Simulation summary

gaseous Ga(EtCp)Me2, name: (ethylcyclopentadienyl)dimethylgallium by binary-encounter-Bethe (BEB) theory on G0W0 levels//ωB97X-D3(BJ) (remark: not checked against measurements) => total electron-impact ionization cross section at 10 eV 0.754 Å², total electron-impact ionization cross section at 12 eV 1.87 Å², total electron-impact ionization cross section at 15 eV 4.85 Å², total electron-impact ionization cross section at 20 eV 11.1 Å², total electron-impact ionization cross section at 30 eV 19.9 Å², total electron-impact ionization cross section at 50 eV 26.8 Å²
a-InZnO (In:Zn = 2:1), In atom (neighbours O at 2.01, 2.10, 2.11 and 2.13 Å; nearest metal In at 3.19 Å; 2.47 Å from the defect) at an O vacancy (charge +2; the missing O was bonded to 4 In; nearest metals In at 2.3 Å, In at 2.4 Å, In at 2.5 Å, In at 2.8 Å and Zn at 3.4 Å) by LAK on r2SCAN geometries (remark: such values missed their lab check, which had only other elements; a learned potential made the glass) => quadrupole coupling C_Q of ¹¹⁵In -222 MHz, field-gradient asymmetry η 0.88
3C-SiC (space group F-43m), interstitial N, 3C polytype, charge -1, C1 symmetry, atom: the defect's N, with 1 C and 2 Si as neighbours by r2SCAN => single-atom (Einstein) wavenumber (stiffest axis, with all other atoms held) 1168 cm-1, single-atom (Einstein) wavenumber (middle axis, with all other atoms held) 609 cm-1, single-atom (Einstein) wavenumber (softest axis, with all other atoms held) 256 cm-1
oxygen interstitial near the heterointerface of an amorphous La2O3 film on amorphous SiO2, in a-La2O3, 4.4 Å from interface 1, bonded to 2 La + 1 Si for q = +2 and 2 La + 1 Si for q = -2 by HSE06 (remark: one site in one model; the defect moves or rebonds away from this site) => net spin moment (charge state 0) 0.00 μB, length of the O atom's shortest bond, to Si (charge state 0) 1.612 Å, intrinsic atomic orbital (IAO) charge of the O atom (charge state 0) -0.85 e
bixbyite In2O3 (space group Ia-3), C on O's site next to Ti on In's site, charge +2, spin 1/2, on the In site with 6 O at a mean 2.19 Å, about C1 symmetry, nucleus: O with 1 C at 1.37 Å and 1 Ti at 2.00 Å, 1.37 Å from the atom with the most spin by HSE06 => net p spin on the atom (in its PAW sphere) 0.141 electrons
HNMe2 adsorbed on fluorinated α-Al2O3(0001), with 5.1 terminal F and 5.1 bridging F per nm², associative (non-dissociative) adsorption at 0.73 nm⁻² by rev-vdW-DF2//r2SCAN+rVV10 (remark: not checked against measurements; a bond of the surface opens) => adsorption energy (negative if bound) -1.73 eV
wurtzite GaN (space group P63mc), Ca on Ga's site next to Si on Ga's site, net spin 1 μB at charge +1 and 0 μB at charge 0 by HSE06 (remark: from an extrapolated curve; such barriers missed their lab check, and real ones can be far lower) => Marcus capture barrier (hole capture at charge 0) 0.05 eV
yttrium and molybdenum co-doped HfO2, monoclinic P21/c polymorph, 6.25% and 3.12% of cation sites respectively, fully relaxed Hf29Y2MoO64 supercell, one special quasi-random structure by r2SCAN+rVV10 (remark: not checked against measurements) => shortest edge of the pseudocubic cell 5.102 Å, middle edge of the pseudocubic cell 5.198 Å, longest edge of the pseudocubic cell 5.269 Å
GaP (F-43m) with 6.25% of the Ga atoms replaced by Be (1.5×10²¹ cm⁻³), periodic dopants in the neutral charge state, lattice vectors of the r2SCAN-relaxed undoped host, spin-orbit effects omitted by HSE06 on r2SCAN geometries (remark: not checked against measurements) => shift of the valence band edge on doping (aligned at the host's cores) 0.125 eV, spectral weight kept by the valence band edge 99 %, share of the valence band edge on Be 1.1 %, shift of the conduction band edge on doping (aligned at the host's cores) 0.096 eV, spectral weight kept by the conduction band edge 99 %, share of the conduction band edge on Be 1.4 %
reaction SiF3-OSn(OH)3 + H3PO4 (aqueous Si–O cleavage, Sn silicate cluster model), with 3 extra explicit water molecules and 1 M etchant, via an associative route by ωB97M-V/SMD//B3LYP-D4 (remark: this method missed its lab check; the metal has fewer neighbors than in many solids, so may react far more easily than its film; the metal may hold too few waters; forms with a further bridge, which can be much lower, were left out) => gas-phase electronic part of the Gibbs energy barrier at 25 °C -83.7 kJ/mol, continuum solvation part of the Gibbs energy barrier at 25 °C 116.9 kJ/mol, zero-point part of the Gibbs energy barrier at 25 °C -5.0 kJ/mol, thermal enthalpy part of the Gibbs energy barrier at 25 °C -4.9 kJ/mol, entropic (-TΔS) part of the Gibbs energy barrier at 25 °C 11.8 kJ/mol
amorphous oxide with a metal composition of In:Ga:Zn = 2:1:3, In atom (bonded to 5 O; 3.96 Å from the defect) at an O vacancy holding one H (charge +1; as H on metal; the missing O was bonded to 2 In, 1 Ga and 1 Zn; nearest metals Ga at 1.7 Å, In at 2.2 Å, In at 2.5 Å, Zn at 2.5 Å and Ga at 3.2 Å) by LAK on r2SCAN geometries (remark: such values missed their lab check, which had only other elements; a learned potential made the glass) => quadrupole coupling C_Q of ¹¹⁵In 281 MHz
gaseous ScH(OiPr)2⁻, doublet, anion of: hydridodiisopropoxoscandium by ωB97X-D3(BJ) => Sc-H distance (center to ligand) 1.916 Å, Sc-O distance (center to ligand) 1.918 Å, H-Sc-O angle 111 degrees, O-Sc-O angle 116 degrees
amorphous InGaZnO4 with 6.9 OH per nm², band of the rock of CH3 bonded to C (mixed with the C-C stretch of CH3 bonded to C; the 3rd highest in wavenumber of 3 such; 2 modes per cell) at the reacting site before the step O-H* + O-SiH2(NHtBu)* → (O)2SiH2* + tBuNH2 (earlier: SiH2(NHtBu)2 binds at O-H and loses NHtBu as tBuNH2), 1.2 nm² cell by PBEsol (remark: not checked against measurements; one small patch, and a learned potential made the glass) => infrared intensity (per cell, field normal to the surface) 1.1 km/mol
Cl_O defect in a-In-Ga-O (In/Ga = 1/5), site: O, original bonds: O–Ga 1.87 Å, O–Ga 1.91 Å, O–Ga 1.92 Å by HSE06 (relaxed in HSE06) (remark: a learned potential made the glass; not checked against measurements; one site in one model; one of its charges may have a lower form; includes a lasting rearrangement of the glass) => transition level below conduction band (+1/-1) -1.01 eV
Si2Cl6 on a chlorinated rutile TiO2(110) slab with 2.6 terminal and 2.6 bridging Cl per square nanometre, associative (non-dissociative) adsorption at 0.87 nm⁻² by r2SCAN+rVV10 => shortest bond from adsorbate Cl to surface Ti 3.19 Å, largest change in Si-Cl bond length on adsorption 0.031 Å, largest change in Si-Si bond length on adsorption 0.005 Å
Ruddlesden–Popper (RP) compound Ba5Ti4O13, at zero stress by LDA (remark: not checked against measurements) => energy relative to 4 perovskite BaTiO3 + 1 rock-salt BaO -417.0 meV per formula unit
dissociative ionization of gaseous ZrCl3(OAc) into ZrCl2(OAc) + Cl⁺ + 2 e⁻ by electron impact by CCSD(T)//ωB97X-D3(BJ) (remark: not checked against measurements) => thermochemical threshold energy at 0 K 17.64 eV
GeS2 (amorphous), one H2O molecule, guest in the most stable position of one cell, its centre 2.41 Å from the nearest atom of the empty glass, nearest guest–host pair H–S at 2.14 Å by r2SCAN+rVV10 (remark: not checked against measurements; a learned potential made the glass; bonds of the glass change) => solution energy (from the free gas, negative if bound) -0.67 eV, zero-point correction to the solution energy 0.10 eV
Ni (space group Fm-3m), S trapped at a vacancy, ferromagnetic, S next to 12 Ni, including the vacancy's formation, S taken from S2 gas by RPBE (remark: not checked against measurements) => solution energy (without zero-point energy) 0.16 eV, solution energy (with zero-point energy) 0.16 eV
bilayer of GaSe-type GaInSe2 (Se-Ga-In-Se from the bottom) on ZrSe2 in AbC BaaB stacking, stacking listed bottom to top, anions in uppercase, layers strained to a common in-plane lattice constant by r2SCAN+rVV10 (remark: not checked against measurements) => valence band maximum relative to the vacuum above (at 0.18 of the way from Γ to K) -6.252 eV, share of the valence band maximum on layer 1 from the bottom 18 %, share of the valence band maximum on layer 2 from the bottom 82 %, conduction band minimum relative to the vacuum above (at M) -5.457 eV, share of the conduction band minimum on layer 1 from the bottom 99 %, share of the conduction band minimum on layer 2 from the bottom 1 %
Al3Ru2 (space group No. 139), Ag_Ru defect, chemical potentials bounded by the elemental phases or spontaneous vacancy formation, competing compounds not considered by PBEsol on r2SCAN geometries (remark: not checked against measurements) => solution energy (Ru-rich, Ag from bulk Ag) 1.27 eV, solution energy (Al-rich, Ag from bulk Ag) -0.40 eV
reaction Ti(C6H6)2* → Ti(cyclo[CCHCHCHCHCH])(C6H6)* + H* on Si-terminated C54-TiSi2(111) precovered with 3.9 N(CH3)2 per nm², cell cross-section 1.82 nm^2 by r2SCAN+rVV10//rev-vdW-DF2 (remark: the same calculation in rev-vdW-DF2 missed its lab check on clean surfaces' barriers; the surface itself rearranges; the layer rearranges into a higher form than its reference, and a lower one may exist; the search may have missed a lower arrangement of the layer) => activation barrier from the adsorbed reactant 1.86 eV, energy of the transition state relative to the gas-phase reactant 1.27 eV
rocksalt MgO, Ga_Mg–Sc_Mg, most stable configuration of each charge state by HSE06 (remark: the pair may not be bound; not checked against measurements) => transition level above valence band (+2/0) 5.15 eV, pressure coefficient of the transition level's height above the valence band (+2/0) 30 meV/GPa, pressure coefficient of the transition level's depth below the conduction band (+2/0) 34 meV/GPa
GaP:S (F-43m, N_S = 3.9×10²⁰ cm⁻³, 1.56% of P sites), periodic dopants in the neutral charge state, lattice vectors of the r2SCAN-relaxed undoped host, spin-orbit effects omitted by TASK on r2SCAN geometries (remark: not checked against measurements) => shift of the valence band edge on doping (aligned at the host's cores) -0.031 eV, spectral weight kept by the valence band edge 98 %, share of the valence band edge on S 0.5 %, shift of the conduction band edge on doping (aligned at the host's cores) -0.043 eV, spectral weight kept by the conduction band edge 93 %, share of the conduction band edge on S 2.4 %